Calculated properties

When intermetallic La₂HfZrPt₂ (Ibam) is calculated with PET-MAD-S 1.6 (machine-learned potential), the formation energy from the elements is -0.9 eV per atom.

When PtIn5 (P21/m) is calculated with HSE (remark: doubtful: it includes the strain energy of another functional's geometry), the formation energy from the elements is -0.3 eV per atom.

When intermetallic Y₃Pd₃Zn₂Cd (Amm2) is calculated with optPBE-vdW (remark: doubtful: it includes the strain energy of another functional's geometry), the formation energy from the elements is -0.7 eV per atom.

When intermetallic MgTiNi (P4/nmm) is calculated with TM (remark: doubtful: it includes the strain energy of another functional's geometry), the formation energy from the elements is -0.2 eV per atom.

When intermetallic In₃Sn₃GaBi (Pmm2) is calculated with GAM (remark: doubtful: it includes the strain energy of another functional's geometry), the formation energy from the elements is 0.0 eV per atom.

When intermetallic Au₂Ag (Cmcm) is calculated with PET-OMAD-S (machine-learned potential), the formation energy from the elements is 0.0 eV per atom.

When hafnium zinc nitride (Hf₃Zn₃N) (Fd-3m) is calculated with r2SCAN+SOC (remark: doubtful: it includes the strain energy of another functional's geometry), the formation energy from the elements is -0.8 eV per atom.

We ran GGA-PBEsol on intermetallic CoPt₅Cu₄ (P4/mmm) and found that its formation energy from the elements is -0.1 eV per atom.

We ran GGA-PBEsol on Ti4Fe4Co3IrIn4 (P-43m) and found that its formation energy from the elements is -0.3 eV per atom.

We ran HSE on scandium molybdenum oxide (ScMoO₂) (R-3m) (remark: doubtful: it includes the strain energy of another functional's geometry) and found that its formation energy from the elements is -2.1 eV per atom.

We ran GGA-PBEsol on CoPt₃Ni₂Cu₂Al₈ (I4mm) and found that its formation energy from the elements is -0.6 eV per atom.

We ran GGA-PBEsol on Mg4NiPtS8 (C2/m) and found that its formation energy from the elements is -0.8 eV per atom.